Simulation summary

When an AlCuSTe(010) slab [Cc, monoclinic] (11.9 Å slab) is calculated with r2SCAN meta-GGA, the surface energy is 0.4 J/m².
We ran rev-vdW-DF2 on an ultrathin sheet of CaClSTl [R3m, rhombohedral] (3 layers thick) and found that its mean distance to the nearest neighbour is 2.815 Å, its height between the outermost atoms is 20.74 Å and its mean spacing of the layers is 7.962 Å.
We ran r²SCAN+D3(BJ)-ATM on a neutral Ca vacancy (site 2 of 2) in SrCa2YPt [P4/mmm] (30-atom cell) and found that its density of states within about 0.4 eV of the Fermi level is 0.830 states/eV per atom.
When the (0001) surface of Ti2Pt3Zn2 [R-3m] (19.9 Å film) is calculated with r²SCAN+SOC, the density of states within about 0.2 eV of the Fermi level is 0.435 states/eV per atom.
We ran HISS on an Ag₂GeTe₃(110) slab [Cmc2₁, orthorhombic] (19.8 Å slab) and found that its calculated smallest direct gap is 1.277 eV.
We ran rVV10 on substitutional K on the La site in BCo₂LaP [I4mm, tetragonal] (1 of 5 replaced) (remark: doubtful: it includes the strain energy of another functional's geometry) and found that its substitution energy is 2.2 eV.
We ran DFT (PBEsol) on a neutral S vacancy defect in Pd₃S₂Sb₂ [I2₁3, cubic] (28-site supercell) and found that its density of states within about 0.4 eV of the Fermi level is 0.321 states/eV per atom.
We ran r2SCAN meta-GGA on a film, in (112̄0) orientation, of Br₆CrMgRb (~10 Å thick, outermost Br replaced by Cl) and found that its net moment is 0.3 μB per atom.
We ran BEEF-vdW on a neutral interstitial O atom in Co₂NiRu [P4/mmm, tetragonal] (32-site supercell) and found that its density of states within about 0.4 eV of the Fermi level is 1.242 states/eV per atom, its spin polarisation near the Fermi level is -15.07 %, its net spin moment of the cell is 39.5 μB and its largest spin moment on one atom is 1.656 μB.
We ran HSE06 hybrid DFT on a neutral V vacancy (4-fold site) in MgV4O10 [P-1] (30-atom cell) and found that its calculated widest gap near the Fermi level is 2.942 eV, its calculated gap between filled and empty levels is 2.942 eV, its net spin moment of the cell is 1 μB and its largest spin moment on one atom is 0.709 μB.
We ran HSE06 hybrid DFT on MoV [Pm3̄m, cubic] and found that its density of states within about 0.4 eV of the Fermi level is 0.658 states/eV per atom.
We ran r2SCAN meta-GGA on a CaGeZn(112̄0) slab [P6₃/mmc, hexagonal] (4.2 Å slab) (remark: doubtful: the gap is so narrow that the bands may be crossed or inverted) and found that its calculated band gap is 0.1 eV.
We ran r²SCAN+rVV10 on a MnSbTi(001) slab [Pnma, orthorhombic] (11.7 Å slab) (remark: doubtful: the run may have ended in a false, metastable or unconverged electronic or spin state) and found that its net moment is 1.3 μB per atom.
We ran r2SCAN meta-GGA on Al₆Pd₅ [C2/m, monoclinic] and found that its lattice constant a is 7.436 Å, its lattice constant b is 12.65 Å and its lattice constant c is 4.260 Å.
When a neutral Nb vacancy defect (8-fold site) in CuNb₃Ru₄ [I4/mmm, tetragonal] (32-atom cell, chemical potentials of the pure elements) is calculated with r²SCAN+D3(BJ), the defect formation energy is 3.5 eV.
We ran TASK on GeHfO₈Sn₂ [Immm, orthorhombic] and found that its calculated widest gap near the Fermi level is 3.144 eV and its calculated gap between filled and empty levels is 3.144 eV.